DFT results

Y2CF2(11-20) (space group P-3m1, no. 164), 9.1 Å thick | HSE06 | mean nearest-neighbour distance 2.313 Å | slab thickness d between the centres of the outermost atoms 7.399 Å | minimum distance between any two atoms 2.216 Å